Simulation summary

tetragonal Ba₂MnZn₂As₂O₂ (I4/mmm) by TM -> magnetization M 0.54 Bohr magnetons per atom
orthorhombic CrWPt₈Pd₂ (Fmmm) by DFT (LDA) -> magnetization M 0.11 Bohr magnetons per atom
VSSe (P3m1) by r2SCAN+D3(BJ)+SOC -> magnetization M 0.32 Bohr magnetons per atom
cubic MnAl (Pm3̄m), biaxial ε∥ = +1.6%, (110) plane by DFT-HSE06 -> magnetization M 1.84 Bohr magnetons per atom